Calculated properties

formula  space group  case  method  remark  result
(10-10)-oriented V₆Au surface  R-3, No. 148  6.4 Å thick  r²SCAN+D3(BJ)-ATM+SOC  doubtful: it includes the strain energy of another functional's geometry  surface energy γ 2.79 J m-2
Rh2Pt  I4/mmm  neutral Pt-on-Rh antisite, 27-atom cell  MS1  -  density of states within about 0.4 eV of the Fermi energy 1.386 states/eV per atom
magnesium ferrite  P2/m, No. 10  Cd substitutional on Fe (CdFe), 1 out of 8  WC  doubtful: it includes the strain energy of another functional's geometry  energy of substitution 1.95 eV
NiAl  I41/amd  -  MS-B86bl  -  density of states within about 0.4 eV of the Fermi energy 0.265 states/eV per atom